## a single Ag adatom on Pt(111) under 3% of biaxial tension
DFT-PBEsol results
nearest-neighbor Pt distance at the lowest-energy site: 2.67 Å
height h at the preferred adsorption site, above the top atom of the clean surface: 2.04 Å
Bader charge at the preferred adsorption site: 0.25 e
absolute value of the Hirshfeld-projected spin moment on the adatom, most stable site: 0.00 μB
energy in the hcp hollow less that in the fcc hollow: 0.065 eV